Task: estimate the rev-vdW-DF2 result for cyclo[C(CH2CH3)(O)CHCHCHCHCH] adsorbed on Mo(110).
Answer: smallest bond length between O of the adsorbate and Mo of the surface 2.11 Å, smallest bond length between C of the adsorbate and Mo of the surface 2.20 Å, longest C-C bond length in the adsorbate 1.53 Å and C–O bond distance in the adsorbate 1.50 Å